DFT results

r2SCAN gives the (100) facet of TiGeO4 [I41md, #109] a surface energy of 0.73 J/m².
r2SCAN gives the (001) facet of Li2MgNb4O8 [P2/m, #10] (remark: may be polar) a surface energy of 1.97 J/m².
r2SCAN+rVV10 gives the (130) facet of ZrSn2Se4 [Pbam, #55] a surface energy of 0.23 J/m².
r2SCAN predicts that the (331) facet of MgIn3N4 [P-43m, #215] has a surface energy of 1.46 J/m².
r2SCAN predicts that the (11-21) facet of PbGe2O6 [P321, #150] has a surface energy of 1.17 J/m².
r2SCAN predicts that the (021) surface of DyNiB4 [Pbam] (no spin) has a surface energy of 2.09 J/m².
r2SCAN gives the (201) facet of BaThTe3 [Pnma, #62] a surface energy of 0.36 J/m².
r2SCAN predicts that the (0001) facet of Y3InTe6 [R3, #146] has a surface energy of 0.07 J/m².